Calculated properties

* Si(111), with one H on each top Si atom, then modified (added H: 5.2 per nm²), recoil ejection of SiH3 from the surface, kick along the outward normal to the group SiH3 as a whole, which has 1 Si-Si bond to the surface and whose Si lies 0.55 Å below the highest atom, 1.15 nm² cell at 0 K: DFT-r2SCAN (remark: this method missed its lab check on differences between elements' cohesive energies) unrelaxed removal energy of neutral SiH$_3$ (all atoms fixed) 2.92 eV
* wurtzite zinc oxide, vacancy-assisted diffusion of substitutional copper on zinc sites, path: the lowest for long-range travel within one plane, charge -2: DFT-HSE06 (remark: a rival form or path lies close; the supercell may bias an open shell's anisotropy; not checked against measurements) strain derivative of the migration barrier for biaxial strain in the (001) plane (tensile positive) 88 meV/%, minimum strain derivative of the migration barrier over orientations, uniaxial stress along [100] (tensile strain positive) -15 meV/%, max. dE_m/dε over orientations (uniaxial stress ∥ [100], tensile ε > 0) 98 meV/%
* Si$_{36}$N$_{22}$C$_{28}$H$_{54}$ model of a-SiCN:H at 39 at% H, one N2 molecule: r2SCAN on r2SCAN+rVV10 geometries (remark: not checked against measurements; the glass is a bond-switching model; in some cells the top is approximate, as no saddle converged, or a lower path may be missing) median permeation activation energy E$_P$ (5 cells, maximum along the most favorable pathway through the glass, measured from the free gas) 0.70 eV, median diffusion barrier over 5 cells (highest point on the lowest-barrier path through the glass, relative to the lowest-energy site) 0.65 eV
* the first transition state in the aqueous cleavage of the Si-O bond of Si(OH)3-OSiH3 (a cluster model of SiO2) by water (helped by NH3), 3 further explicit waters, etchant at 1 mol/L, associative path; at this point: Si-O forms and H transfer: ωB97M-V/SMD//B3LYP-D4 Si-O Wiberg bond order (bond to the leaving group) 0.62, IAO partial charge of the central Si 1.87 e, IAO-derived partial atomic charge on the O being displaced -1.03 e, Wiberg bond index of the forming Si–O bond 0.32